Calculated properties

diffusive transport of boron along the Σ3[1-10](112) symmetric tilt GB in tungsten (bcc) was studied in GGA-PBEsol (remark: the same calculation in r2SCAN missed its lab check), where its segregation energy, E_seg, with respect to the most stable bulk site in W (negative for attraction) equals -1.64 eV.